Computed values

When a freestanding [110]-oriented nanowire, 0.64 nm in diameter, of ScAl in Pm3̄m (8 atoms/cell, cell formula Al₄Sc₄, 300 K, I ∥ wire axis) is calculated with RPBE on rescaled r2SCAN geometries (remark: not checked against measurements), the ballistic conductance is 4.38 G₀, the specific ballistic conductance G_b/A is 1.03 ×10¹⁵ S/m², the specific ballistic conductance (G/A) divided by its bulk value is 2.66, the conductivity relative to bulk at the same constant relaxation time is 2.21 and the relative contribution of the majority spin channel to the total ballistic conductance is 43 %. We ran binary-encounter-Bethe (BEB) theory on G0W0 levels//ωB97X-D3(BJ) on gaseous Ag(PMe3) (name: (trimethylphosphine)silver) (remark: not checked against measurements) and found that its peak value of the total electron ionisation cross-section Q_ion is 20.4 Å² and its electron energy at the peak of the ionisation cross section is 68 eV. When an H atom (neighbours Ga at 1.67 Å (which has 3 O), Ga at 2.16 Å (3 O); nearest O at 2.35 and 2.43 Å) at an O vacancy with one H 2.2 Å away (charge 0; as H on metal; the missing O was bonded to 3 Ga; the metals nearest to the vacant site are Ga at 1.6 Å, Ga at 1.7 Å, Ga at 2.4 Å, Ga at 3.7 Å and Ga at 3.7 Å) in a-In–Ga–Zn–O with cation ratio In:Ga:Zn = 1:4:1 is calculated with HSE06 on r2SCAN geometries (remark: not checked against measurements; a learned potential made the glass; this form is never the stable one in HSE06), the isotropic hyperfine constant A_iso of ¹H is 592 MHz, the ¹H HFCC (smallest-magnitude principal component) is 587 MHz, the ¹H hyperfine coupling tensor principal component (intermediate in magnitude) is 590 MHz and the A_max(¹H) (hyperfine principal value of largest magnitude) is 599 MHz. We ran r2SCAN + T-matrix on a Nb substitutional on C (NbC) in 3C-SiC (relaxed off-site Nb, interstitial–vacancy-like configuration, defect charge +3) (remark: not checked against measurements; the defect's scattering is probably a little low; a charged defect's resonance can depend on the cell's size) and found that its ν_res, lowest resonant scattering frequency of phonons, sharp or broad, from phase shifts is 4.7 THz. When a Si atom (in a molecule with no bond to the surface; bonded to 3 O and C) of intact adsorbed (3-aminopropyl)triethoxysilane on β-Si3N4(0001) with 6.0 NH2 and 6.0 NH per nm² (coverage 0.67 per nm²) is calculated with PBEsol ΔSCF on r2SCAN+rVV10 geometries (remark: its lab check passed, but had no case like this), the Si 2p3/2 BE (vs. E_vac of the adsorbate-free surface, one-point calibration to experiment) is 106.13 eV and the Si 2p3/2 binding energy shift relative to the substrate peak is 1.58 eV. We ran HSE06 on r2SCAN geometries on an O atom (bonded to 2 Ga and 1 Zn; to 2 Ga and 2 Zn without the defect; 3.12 Å from the defect) at an O vacancy (charge +2; the missing O was bonded to 1 Ga and 3 Zn; nearest metals Ga at 2.2 Å, Zn at 2.7 Å, Zn at 2.8 Å, Zn at 2.8 Å and Zn at 3.1 Å) in amorphous ternary oxide containing gallium and zinc in a mole ratio of 1 to 1 (remark: such values missed their lab check; a learned potential made the glass; includes a lasting rearrangement of the glass) and found that its ¹⁷O NMR quadrupolar coupling parameter C_Q is 6.22 MHz. When HCOOH on F-terminated monoclinic ZrO₂(1̄11), 18.0 F per nm² (0.75 intact molecules per nm²) is calculated with r2SCAN+rVV10 (remark: the surface is metastable, as it has a lower form; a bond of the surface opens), the net atoms-in-molecules (Bader) charge on the adsorbate is 0.08 e and the adsorbate-induced shift of the vacuum level is -0.50 eV. When V_O with added N near the a-HfO₂/a-InGa₃Zn₂O₈ interface (distance from interface 1 into the amorphous HfO₂: 5.8 Å) is calculated with r2SCAN (remark: one site in one model; includes a wider rearrangement of the stack; the same calculation in HSE06 missed its lab check), the +5/+4 trap level above the valence band edge of amorphous InGa₃Zn₂O₈ is 1.19 eV.